Computed values

TiAlN₂ (I4₁/amd), F at a vacancy trap on the Ti sublattice | r2SCAN meta-GGA (remark: not checked against measurements; the lone vacancy reconstructs, with one Al atom moved from its own site to a site of Ti) | log10 of the vacancies per host atom needed to trap half of the F (100 °C): -20.0 | log10 of the vacancies per host atom needed to trap half of the F (400 °C): -11.2 | log10 of the vacancies per host atom needed to trap half of the F (800 °C): -7.1
Mo₃Al (Pm3̄n), F at a vacancy trap on the Mo sublattice | r2SCAN meta-GGA (remark: not checked against measurements) | log10 of the vacancies per host atom needed to trap half of the F (100 °C): -43.5 | log10 of the vacancies per host atom needed to trap half of the F (400 °C): -24.5 | log10 of the vacancies per host atom needed to trap half of the F (800 °C): -15.7
HfN (hafnium nitride) (Fm3̄m), F at a vacancy trap on the N sublattice | r2SCAN meta-GGA (remark: not checked against measurements) | log10 of the vacancies per host atom needed to trap half of the F (100 °C): -30.1 | log10 of the vacancies per host atom needed to trap half of the F (400 °C): -17.4 | log10 of the vacancies per host atom needed to trap half of the F (800 °C): -11.5
Ta (tantalum) (Im3̄m), one fluorine atom captured by a single vacancy | PBEsol on rescaled r2SCAN geometries (remark: not checked against measurements) | log10 of the vacancies per host atom needed to trap half of the F (100 °C): -29.3 | log10 of the vacancies per host atom needed to trap half of the F (400 °C): -16.4 | log10 of the vacancies per host atom needed to trap half of the F (800 °C): -10.4
OsAl (Pm3̄m), F at a vacancy trap on the Al sublattice | PBEsol on rescaled r2SCAN geometries (remark: not checked against measurements; the lone vacancy reconstructs, with one Os atom moved from its own site to a site of Al) | log10 of the vacancies per host atom needed to trap half of the F (100 °C): -46.0 | log10 of the vacancies per host atom needed to trap half of the F (400 °C): -25.7 | log10 of the vacancies per host atom needed to trap half of the F (800 °C): -16.3
Ni₃Si (trinickel silicide) (Pm3̄m), F at a vacancy trap on the Si sublattice | r2SCAN+rVV10 on rescaled r2SCAN geometries (remark: not checked against measurements; it has a very soft mode at the vacancy, so its vibrations are rough) | log10 of the vacancies per host atom needed to trap half of the F (100 °C): -43.2 | log10 of the vacancies per host atom needed to trap half of the F (400 °C): -24.9 | log10 of the vacancies per host atom needed to trap half of the F (800 °C): -16.4
ZrN (Fm-3m), F trapped at a vacancy of Zr | r2SCAN meta-GGA (remark: not checked against measurements) | log10 of the vacancies per host atom needed to trap half of the F (100 °C): -20.2 | log10 of the vacancies per host atom needed to trap half of the F (400 °C): -11.7 | log10 of the vacancies per host atom needed to trap half of the F (800 °C): -7.8
RuSi (ruthenium monosilicide) (Pm3̄m), F at a vacancy trap on the Si sublattice | PBEsol on rescaled r2SCAN geometries (remark: not checked against measurements) | log10 of the vacancies per host atom needed to trap half of the F (100 °C): -42.6 | log10 of the vacancies per host atom needed to trap half of the F (400 °C): -23.8 | log10 of the vacancies per host atom needed to trap half of the F (800 °C): -15.0